Calculated properties

[RPBE + transition-state theory with a kT/h prefactor] near-interface V_O at the 4H-SiC(11-20)/SiO2 interface, 3.2 Å into the amorphous SiO2 from interface 1, total charge 0, reaction: Si-Si + H2 → Si-H + H-Si (remark: one path at one site in one model; may include a change elsewhere in the stack; not checked against measurements): log10(k_forward [s⁻¹]), ZPE included, at 125 °C = -20.6, log10(k_forward [s⁻¹]), ZPE included, at 400 °C = -6.7, zero-point-corrected log10 of the reverse reaction rate in s⁻¹ at 125 °C = -15.6, zero-point-corrected log10 of the reverse reaction rate in s⁻¹ at 400 °C = -3.7
[r²SCAN + transition-state theory with a kT/h prefactor] •Si≡O3 defect near the interface of SiO2 on Si-strained Si0.75Ge0.25(001), 3.6 Å into the amorphous SiO2 from interface 2, total charge +1, reaction: Si-H → bare Si + H on a nearby anion (remark: one path at one site in one model; a carrier stays in the bands, so the reacting atoms have another charge; the same calculation in HSE06 missed its lab check): log10(k_forward [s⁻¹]), ZPE included, at 125 °C = -33.2, log10(k_forward [s⁻¹]), ZPE included, at 400 °C = -14.1, zero-point-corrected log10 of the reverse reaction rate in s⁻¹ at 125 °C = 0.9, zero-point-corrected log10 of the reverse reaction rate in s⁻¹ at 400 °C = 6.1
[r²SCAN + transition-state theory with a kT/h prefactor] SiO2/Si(001) (model 2), Si dangling bond (backed by three Si, a model of the Pb1 centre) near the interface, 1.1 Å into the Si from interface 2, total charge 0, reaction: Si• + H2O → Si-OH + H (remark: one path at one site in one model; the released atom ends up bonded, not free; not checked against measurements): log10(k_forward [s⁻¹]), ZPE included, at 125 °C = 5.0, log10(k_forward [s⁻¹]), ZPE included, at 400 °C = 8.5, zero-point-corrected log10 of the reverse reaction rate in s⁻¹ at 125 °C = 4.7, zero-point-corrected log10 of the reverse reaction rate in s⁻¹ at 400 °C = 8.3
[r²SCAN+rVV10 + transition-state theory with a kT/h prefactor] Si3≡Si• dangling bond near the HfSiO4/Si(001) interface, 0.5 Å into the Si from interface 2, the lower (001) face of Si against HfSiO4, total charge 0, reaction: Si-H + HF → Si-F + H2 (remark: one path at one site in one model; not checked against measurements): log10(k_forward [s⁻¹]), ZPE included, at 125 °C = -3.7, log10(k_forward [s⁻¹]), ZPE included, at 400 °C = 3.3, zero-point-corrected log10 of the reverse reaction rate in s⁻¹ at 125 °C = -11.8, zero-point-corrected log10 of the reverse reaction rate in s⁻¹ at 400 °C = -1.5
[r²SCAN + transition-state theory with a kT/h prefactor] an O vacancy near the interface of SiO2 on the polar faces of GaN, 3.0 Å into the amorphous SiO2 from interface 1, the Ga face, (0001), of GaN against SiO2, total charge 0, reaction: Si-Si + H2O → Si-OH + H-Si (remark: one path at one site in one model; may include a change elsewhere in the stack; not checked against measurements): log10(k_forward [s⁻¹]), ZPE included, at 125 °C = 2.3, log10(k_forward [s⁻¹]), ZPE included, at 400 °C = 6.8, zero-point-corrected log10 of the reverse reaction rate in s⁻¹ at 125 °C = -8.8, zero-point-corrected log10 of the reverse reaction rate in s⁻¹ at 400 °C = 0.3
[HISS + transition-state theory with a kT/h prefactor] Ge3≡Ge• dangling bond near the GeO2/Ge(001) interface, 1.5 Å into the Ge from interface 2, total charge 0, reaction: Ge• + H2O → Ge-OH + H (remark: one path at one site in one model; more than one step, with one saddle converged; not checked against measurements): log10(k_forward [s⁻¹]), ZPE included, at 125 °C = -4.6, log10(k_forward [s⁻¹]), ZPE included, at 400 °C = 2.8